compound & space group & system & method & remark & result \\
\hline
monoclinic Ag3 Pt5 & C2/m & substitutional copper impurity at the silver site (site 1 of 2), 1 in 9 & rev-vdW-DF2 & - & near-Fermi-level density of states (DOS, window half-width ≈ 0.4 eV) 0.946 states/eV per atom \\
orthorhombic Te5 V1 & Cmcm & 2D slab, 1 layer & rVV10 & doubtful & near-E$_{F}$ spin polarization 38.06 % \\
monoclinic F5 Ni1 Sc1 & C2/c & neutral nickel vacancy, 28-atom cell & WC & not the ground state; doubtful: the moment doesn't fit the electron count, so bands are partly filled on this k-mesh & calculated maximum bandgap in the neighbourhood of the Fermi energy 3.225 eV; calculated HOMO-LUMO gap 0.000 eV \\
β-CuI & P-3m1 & 2D slab, 2 layers & SCAN & - & electron effective mass m* 0.29 m₀ \\
monoclinic Cd1 Se3 Te3 Zn5 & Cm & substitutional sulfur impurity at the selenium site (site 2 of 3), 1 in 9 & r²SCAN & - & calculated maximum bandgap in the neighbourhood of the Fermi energy 1.455 eV; calculated HOMO-LUMO gap 1.455 eV \\
triclinic C1 Ge1 Si1 & P1 & neutral antisite silicon on the carbon sublattice (site 4 of 4), 48-atom cell & r2SCAN+rVV10+SOC & - & near-Fermi-level density of states (DOS, window half-width ≈ 0.4 eV) 0.136 states/eV per atom \\
NaCuC2 & P4/mmm & (110) surface, 7.9 Å film & HLE17 & - & conduction band minimum below the vacuum level 3.72 eV \\
CuPtSb & F-43m & (110) surface, 10.7 Å film & HSE06 & - & vacuum work function 4.78 eV \\
(11-20) rhombohedral Se1 Si1 Y2 surface & R-3m & 12.1 Å film & PBEsol & - & surface energy σ 1.36 J/m² \\
triclinic C1 Cr1 Re1 Sc2 Si2 & P1 & - & PBEsol & - & calculated E$_{gap}$ 0.00 eV \\
(001) monoclinic O8 Pb2 Te1 U1 surface & P2$_{1}$/c & 4.0 Å film & LDA+U & - & ionization potential 6.22 eV \\
hexagonal In1 Mg2 Ni3 & P6$_{3}$/mmc & - & HSE06 & - & near-Fermi-level density of states (DOS, window half-width ≈ 0.4 eV) 0.415 states/eV per atom \\